{"formula": "AlB4N5", "sg": "I-4", "case": "Hg_Al defect, substitution level 1/4", "xc": "rMGGAC", "theoretical widest gap near the Fermi level [eV]": 4.240, "theoretical gap between filled and empty levels [eV]": 0.000}
{"formula": "LaY2Fe9", "sg": "R-3m", "case": "neutral Fe-on-Y antisite, 36-atom cell", "xc": "r2SCAN meta-GGA", "density of states within about 0.4 eV of the Fermi level [states/eV per atom]": 0.753, "spin polarisation near the Fermi level [%]": -60.31, "net spin moment of the cell [μB]": 61.32, "largest spin moment on one atom [μB]": 3.057}
{"formula": "Ta2AlC MAX phase", "sg": "P63/mmc", "xc": "HSE12s", "density of states within about 0.4 eV of the Fermi level [states/eV per atom]": 0.263}
{"formula": "Y4NiRu3Ga", "sg": "Cm", "xc": "HSE06 hybrid DFT", "remark": "doubtful: it includes the strain energy of another functional's geometry", "energy of mixing from Y4Ni4Ga and Y4Ru4Ga in the C2/m structure [meV/atom]": -6.796}
{"formula": "CuSiO3", "sg": "Pmma", "case": "Nb_Si defect, substitution level 1/8", "xc": "LC-ωPBE", "remark": "not the ground state", "net spin moment of the cell [μB]": 7, "largest spin moment on one atom [μB]": 0.736}
{"formula": "MgSe", "sg": "P4_2/mnm", "case": "As_Se defect, substitution level 1/16", "xc": "MVS", "net spin moment of the cell [μB]": 0.992, "largest spin moment on one atom [μB]": 0.356}
{"formula": "CaIrSn3(100)", "sg": "I4mm", "case": "4.7 Å slab", "xc": "GGA-PBEsol", "density of states within about 0.2 eV of the Fermi level [states/eV per atom]": 0.504}
{"formula": "NaP3O8", "sg": "C2/m", "xc": "N12", "volume [Å³/atom]": 11}
{"formula": "BaPbZr2O6", "sg": "Cm", "case": "F substituting for O (site 2 of 4), 1 in 24", "xc": "HSE06 hybrid DFT", "theoretical widest gap near the Fermi level [eV]": 4.877, "theoretical gap between filled and empty levels [eV]": 0.000}
{"formula": "YHfP2", "sg": "R-3m", "case": "(11-20) surface, 5.7 Å film", "xc": "r2SCAN+SOC", "surface energy [J/m2]": 1.7}
{"formula": "HfAlC2(110)", "sg": "P4/mmm", "case": "13.5 Å slab", "xc": "HSE06 hybrid DFT", "remark": "doubtful: it includes the strain energy of another functional's geometry", "surface energy [J/m2]": 1.3}
{"formula": "Mg4IrPtAl2", "sg": "P-6m2", "case": "Mn_Mg defect (next to 3 Al, 3 Ir, 4 Mg and 1 Pt), substitution level 1/16", "xc": "GGA-PBEsol", "density of states within about 0.4 eV of the Fermi level [states/eV per atom]": 0.438, "spin polarisation near the Fermi level [%]": -0.04, "net spin moment of the cell [μB]": 3.244, "largest spin moment on one atom [μB]": 3.469}
{"formula": "BaMgPF", "sg": "P4/nmm", "case": "(101) surface, 7.8 Å film", "xc": "HSE06 hybrid DFT", "ionization potential [eV]": 4.7}
{"formula": "HfZrSSe3", "sg": "Cm", "case": "sheet, 3 layers", "xc": "r2SCAN+D3(BJ)", "remark": "doubtful", "electron affinity [eV]": 5.3}
{"formula": "Ti3Zn2N(001)", "sg": "P4_132", "case": "5.1 Å slab", "xc": "HISS", "work function [eV]": 3.7}
{"formula": "Li2AgAsSe2S2", "sg": "Fmm2", "xc": "r2SCAN meta-GGA", "volume [Å³/atom]": 23}
{"formula": "Hf2Zr2P3O", "sg": "Cmmm", "xc": "GGA-PBEsol", "volume [Å³/atom]": 16}
{"formula": "FeRh4ZnSnPb", "sg": "I-4m2", "xc": "MACE-MPA-0 (machine-learned potential)", "formation energy [eV/atom]": -0.2}
{"formula": "FeCo4Ni4", "sg": "I4/mmm", "xc": "GGA-PBEsol", "remark": "without LO-TO splitting", "highest zone-center phonon [cm-1]": 285}
{"formula": "Sr4Ta3NbO14", "sg": "Amm2", "xc": "r2SCAN meta-GGA", "density [g/cm³]": 6.495, "mean distance to the nearest neighbour [Å]": 2.044, "lattice constant a [Å]": 5.712, "lattice constant b [Å]": 3.968, "lattice constant c [Å]": 27.30, "mean distance from Ta to its 6 nearest neighbours [Å]": 1.997}
{"formula": "HfTi2VN4", "sg": "P4mm", "case": "Va_N (q = 0) defect (next to 4 Hf, 1 Ti and 1 V), pure-element reservoirs, 32-atom supercell", "xc": "HSE06 hybrid DFT", "remark": "doubtful: it includes the strain energy of another functional's geometry", "formation energy [eV]": 3.2}
{"formula": "La6RhCo2(11-20)", "sg": "P-31m", "case": "13.9 Å slab", "xc": "PET-OMat-S (machine-learned potential)", "surface energy [J/m2]": 0.7}
{"formula": "Sc2RhIn8", "sg": "P4/mmm", "case": "In_i (q = 0) defect, calculated in a cell of 33 atoms", "xc": "r2SCAN meta-GGA", "largest shift of a host atom [Å]": 0.188}
{"formula": "BiSb5Se4S2Te3", "sg": "P1", "xc": "r2SCAN+D3(BJ)", "volume [Å³/atom]": 29}